First-principles data

Compound, Symmetry, System, Theory, Remark, Result
ZrSSe, P3m1, -, DFT-LDA, -, directional harmonic mean hole mass ⟨1/mh*⟩⁻¹ 0.351 mₑ; shear modulus (VRH average) 30.59 GPa; Hill-averaged Young's modulus 74.36 GPa; elastic stiffness constant C11 136.0 GPa; elastic stiffness constant C12 29.01 GPa
In2GaAlS5O, Cm, -3.6% uniaxial strain along [010], optB88-vdW, doubtful, directional harmonic mean hole mass ⟨1/mh*⟩⁻¹ 0.611 mₑ
Hf2Zr3O10, I4/mmm, +2.4% biaxial strain in the (001) plane, GGA-PBEsol, -, directional harmonic mean hole mass ⟨1/mh*⟩⁻¹ 0.697 mₑ; strain-induced change in total energy 22.64 meV/atom; ⟨σ∥⟩ (tension positive) 13.99 GPa
CsCl-type CsBr, -, -, optB86b-vdW, doubtful, directional harmonic mean hole mass ⟨1/mh*⟩⁻¹ 1.083 mₑ